1. InGaZnO4 with an amorphous structure, In atom (bonded to 6 O; 3.95 Å from the defect) at an O vacancy holding one H (charge +1; as H on metal; the missing O was bonded to 1 In, 1 Ga and 2 Zn; nearest metals Ga at 1.9 Å, In at 2.3 Å, Zn at 2.6 Å, Zn at 3.1 Å and In at 3.6 Å): r2SCAN (remark: such values missed their lab check, which had only other elements; a learned potential made the glass; includes a lasting rearrangement of the glass) ¹¹⁵In nuclear quadrupole coupling constant (C_Q) 104 MHz, η (EFG) 0.29